Computed values

B3LYP run on rhombohedral InGa3Al4P8 (R3m) finished: calculated widest gap near the Fermi level = 2.481 eV, calculated gap between filled and empty levels = 2.481 eV
DFT (PBEsol) run on Sr2Sb2Te (I4/mmm), (100) surface, 4.3 Å film finished: ionization potential = 3.80 eV
vdW-DF run on triclinic HfSe2I2 (P-1) finished: mean electron mass = 1.52 electron masses
MACE-MPA-0 (machine-learned potential) run on Cs2IrClBr5 (I4mm) finished: elastic constant C44 = 5.95 GPa, Poisson's ratio (Hill average) = 0.281, longitudinal speed of sound in a polycrystal = 1.976 km/s, transverse speed of sound in a polycrystal = 1.091 km/s, elastic Debye temperature = 108.8 K
HSE06 hybrid DFT run on tetragonal Ni4Cu3Zn(100) slab (I4/mmm), thickness t = 5.9 Å finished: calculated band gap = 0.00 eV
r2SCAN+rVV10 run on monoclinic ScCoTiSi2(010) slab (C2/m), thickness t = 5.8 Å finished: work function = 4.20 eV
DFT (PBEsol) run on monoclinic MgZrSi2O7 (C2), V_Si^{0} center, 33-atom host supercell finished: net spin moment of the cell = 4 μB, largest spin moment on one atom = 0.663 μB
rVV10 run on trigonal Ta2MoSe4Te2 (P3m1) finished: density of states within about 0.4 eV of the Fermi level = 0.632 states/eV per atom
PET-MAD-S 1.6 (machine-learned potential) run on monoclinic VMo2 (C2/m) finished: bulk modulus = 188 GPa
PET-OMAD-S+D3(BJ) (machine-learned potential) run on tetragonal Sr2TeH2(100) slab (I4/mmm), thickness t = 6.2 Å finished: surface energy = 1.22 J/m²
DFT (PBEsol) run on monoclinic Ba2Hf3O8(110) slab (C2/m), thickness t = 11.4 Å finished: ionization potential = 4.99 eV
r2SCAN+SOC run on tetragonal LaScGa2 (P4/mmm), La_Ga^{0} center, 32-atom host supercell finished: density of states within about 0.4 eV of the Fermi level = 0.668 states/eV per atom
r2SCAN meta-GGA run on tetragonal Cs2PdH2 (I4/mmm), V_Cs^{0} center, relative to the pure elements, supercell of 25 atoms finished: defect formation energy = 1.82 eV
r2SCAN meta-GGA run on tetragonal Ta2WB2(100) slab (P4/mbm), thickness t = 9.1 Å finished: calculated band gap = 0.00 eV
r2SCAN+SOC run on BaSr (P63/mmc), neutral Ba vacancy, 36-atom cell finished: density of states within about 0.4 eV of the Fermi level = 1.495 states/eV per atom
r2SCAN meta-GGA run on Mg2HfSnO6 (R3) finished: lattice constant a = 5.249 Å, lattice constant c = 14.15 Å
r2SCAN+SOC run on orthorhombic ScZr7(010) slab (Immm), thickness t = 9.8 Å finished: density of states within about 0.2 eV of the Fermi level = 1.143 states/eV per atom
r2SCAN meta-GGA run on monoclinic Ca3Pt8In (Cm), Na_Ca center (next to 4 Ca and 12 Pt), site fraction 1/9 finished: lattice constant a = 9.319 Å, lattice constant b = 5.379 Å, lattice constant c = 9.333 Å, mean distance from the doped site to its 16 nearest neighbours = 3.190 Å, change in volume per atom = -0.429 %
HSE06 hybrid DFT run on tetragonal Au2Zn2In (P4/mbm), V_In^{0} center, relative to the pure elements, supercell of 30 atoms (remark: doubtful: it includes the strain energy of another functional's geometry) finished: defect formation energy = 0.04 eV
DFT (PBEsol) run on rhombohedral Zn4SiGe3O12 (R3) finished: volume = 9.3 Å³ per atom
DFT (PBEsol) run on Ta3Sn (Pm-3n), Cr substituting for Ta, 1 in 24 finished: density of states within about 0.4 eV of the Fermi level = 0.976 states/eV per atom
r2SCAN+SOC run on tetragonal MgLaRhSi2 (I-4m2), Zn_Si center, site fraction 1/10 finished: density of states within about 0.4 eV of the Fermi level = 0.550 states/eV per atom
mBEEF run on orthorhombic copper metagermanate, Pt_Ge center, site fraction 1/8 (remark: not the ground state; doubtful: it includes the strain energy of another functional's geometry) finished: substitution energy = 7.80 eV
HSE06 hybrid DFT run on YInGaN3, thin (100)-oriented layer, roughly 11 angstroms thick, using the ordered phase's crystallographic axes, outermost nitrogen atoms replaced by antimony finished: calculated band gap = 0.65 eV